Calculated properties

Sr2Sc2B4O11 [#2] | r2SCAN | shortest B–O bond length 1.35 angstrom | shortest Sc–O bond length 2.03 angstrom | shortest Sr–O bond length 2.53 angstrom
AuPuSbH [#129] | r2SCAN | shortest Pu–H bond length 2.46 angstrom | shortest Au–Sb bond length 2.81 angstrom
UKSi2O7 [#127] | r2SCAN+U | shortest Si–O bond length 1.61 angstrom | shortest U–O bond length 2.07 angstrom | shortest K–O bond length 3.00 angstrom
AlIrRhTa [#119] | r2SCAN | shortest Rh–Al bond length 2.72 angstrom | shortest Ta–Ir bond length 2.72 angstrom | shortest Ta–Rh bond length 2.72 angstrom
FeTlBr4 [#52] | r2SCAN+U+rVV10 | shortest Fe–Br bond length 2.36 angstrom | shortest Tl–Br bond length 3.35 angstrom
Ir2RhMo [#40] | r2SCAN | NN Ir–Ir separation 2.69 angstrom | NN Rh–Rh separation 2.69 angstrom | shortest Mo–Ir bond length 2.70 angstrom | shortest Mo–Rh bond length 2.70 angstrom
VTl2NaCl6 [#12] | r2SCAN+U+rVV10 | shortest V–Cl bond length 2.39 angstrom | shortest Na–Cl bond length 2.70 angstrom | shortest Tl–Cl bond length 3.20 angstrom
IrKRb2F6 [#225] | r2SCAN | shortest Ir–F bond length 2.01 angstrom | shortest K–F bond length 2.47 angstrom | shortest Rb–F bond length 3.17 angstrom
Pt9CrMg2 [#123] | r2SCAN | shortest Cr–Pt bond length 2.74 angstrom | NN Pt–Pt separation 2.74 angstrom | shortest Mg–Pt bond length 2.76 angstrom
ZnVCe2As2O2 [#115] | r2SCAN | shortest Ce–O bond length 2.35 angstrom | shortest V–As bond length 2.55 angstrom | shortest Zn–As bond length 2.55 angstrom
SnMg2Tl3F9 [#164] | r2SCAN | shortest Mg–F bond length 1.98 angstrom | shortest Sn–F bond length 2.36 angstrom | shortest Tl–F bond length 2.93 angstrom
CdPbAg2F6 [#14] | r2SCAN | shortest Cd–F bond length 2.21 angstrom | shortest Ag–F bond length 2.38 angstrom | shortest Pb–F bond length 2.41 angstrom
AuPd4Sc5 [#123] | r2SCAN | shortest Sc–Pd bond length 2.85 angstrom | shortest Sc–Au bond length 2.92 angstrom
Cu(PF6)F [Imma] | r2SCAN | shortest P–F bond length 1.58 angstrom | shortest Cu–F bond length 1.84 angstrom
NpFr2S3 [#15] | r2SCAN+rVV10 | shortest Np–S bond length 2.51 angstrom | shortest Fr–S bond length 3.54 angstrom
PdKRbS2 [#44] | r2SCAN+rVV10 | shortest Pd–S bond length 2.38 angstrom | shortest Rb–S bond length 3.28 angstrom | shortest K–S bond length 3.30 angstrom
Al9Mn2La [#191] | r2SCAN | shortest Mn–Al bond length 2.32 angstrom | shortest La–Al bond length 3.50 angstrom
Al3Cu2La [#191] | r2SCAN | shortest Cu–Al bond length 2.59 angstrom | shortest La–Cu bond length 3.15 angstrom
YCuAl [P-62m] | r2SCAN | shortest Cu–Al bond length 2.59 angstrom | shortest Y–Cu bond length 2.91 angstrom
Ca4Mg3Zn2 [C2/m] | r2SCAN | shortest Mg–Zn bond length 2.86 angstrom | shortest Ca–Zn bond length 3.15 angstrom
Ba3Zn2Al2 [Pbcm] | r2SCAN | shortest Zn–Al bond length 2.73 angstrom | shortest Ba–Al bond length 3.32 angstrom | shortest Ba–Zn bond length 3.40 angstrom
MnTl2LiI6 [#2] | r2SCAN+U+rVV10 | shortest Mn–I bond length 2.76 angstrom | shortest Li–I bond length 2.83 angstrom | shortest Tl–I bond length 3.43 angstrom
K2ErSbTe4 [P2/m] | r2SCAN+rVV10 | shortest Er–Te bond length 3.06 angstrom | shortest Sb–Te bond length 3.08 angstrom | shortest K–Te bond length 3.48 angstrom
Mg5ZnAl2 [Cmcm] | r2SCAN | shortest Zn–Al bond length 2.66 angstrom | shortest Mg–Zn bond length 2.80 angstrom | shortest Mg–Al bond length 2.93 angstrom
SnRhBaGe [#129] | r2SCAN | shortest Rh–Ge bond length 2.45 angstrom | NN Sn–Sn separation 2.98 angstrom | shortest Ba–Ge bond length 3.44 angstrom
AcLaNa2S4 [#10] | r2SCAN+rVV10 | shortest La–S bond length 2.90 angstrom | shortest Na–S bond length 2.96 angstrom | shortest Ac–S bond length 2.97 angstrom
CoNiRh [Imm2] | r2SCAN | shortest Co–Ni bond length 2.54 angstrom | shortest Ni–Rh bond length 2.54 angstrom
CeLiK2Cl6 [#14] | r2SCAN+U | shortest Li–Cl bond length 2.57 angstrom | shortest Ce–Cl bond length 2.75 angstrom | shortest K–Cl bond length 3.15 angstrom
CrCoNiO4 [#76] | r2SCAN+U | shortest Co–O bond length 1.89 angstrom | shortest Ni–O bond length 1.95 angstrom | shortest Cr–O bond length 1.96 angstrom
Mn3SbP4O16 [#6] | r2SCAN+U | shortest P–O bond length 1.46 angstrom | shortest Mn–O bond length 1.85 angstrom | shortest Sb–O bond length 1.93 angstrom
ZnMnCr2N [#38] | r2SCAN | shortest Mn–N bond length 1.98 angstrom | shortest Cr–N bond length 1.99 angstrom | shortest Mn–Zn bond length 2.68 angstrom
Zr3MnIr2 [P4/mmm] | r2SCAN | shortest Zr–Ir bond length 2.82 angstrom | shortest Zr–Mn bond length 2.91 angstrom